First-principles data

1. Si(110) surface with its remaining dangling bonds terminated by H, reaction SiH2Cl2(g) → SiHCl2* + H* (dissociative adsorption) at two bonded surface atoms (bare Si and bare Si), cell cross-section 1.25 nm² parallel to the surface: transition-state theory on HSE06-D3(BJ)//r²SCAN+rVV10 with a CCSD(T) cluster correction (remark: r2SCAN+rVV10 missed its lab check on barriers) log₁₀ of the first-order rate constant for reaction from the adsorbed state, in s⁻¹, at 800 °C 9.7, log₁₀ of the first-order rate constant for reaction from the adsorbed state, in s⁻¹, at 1000 °C 10.0
2. Si0.5Ge0.5(100), with OH on each dimer's Si and H on its Ge, on alternate sides of the row, etch step (*Ge)2(*GeH)Si(OH) + HF(g) + HF(g) → (*Ge)2(*GeH)SiF + HF(g) + H2O(g) (HF replacing OH, with a second HF as the proton's relay), at the Si that starts bonded to O at 1.66, Ge at 2.39, Ge at 2.39 and Ge at 2.46 Å, whose 1.66 Å bond breaks, 1.22 nm² cell: transition-state theory on r²SCAN+rVV10 (remark: this method missed its lab check on barriers; one random arrangement of the alloy) base-10 logarithm of the first-order rate constant in s⁻¹ for reaction of the adsorbed reactant at 25 °C -0.6, base-10 logarithm of the first-order rate constant in s⁻¹ for reaction of the adsorbed reactant at 250 °C 4.6, base-10 logarithm of the first-order rate constant in s⁻¹ for reaction of the adsorbed reactant at 600 °C 7.4